HSE06 predicts that rhombohedral strontium zirconate [R-3] has a calculated band-gap energy of 6.3 eV.

r2SCAN gives Y6O8(O2) [C2/m] a density ρ of 5.41 g/cc, an energy above the convex hull of competing phases of 58 meV per atom and a cohesive energy of the solid of 6.89 eV/atom.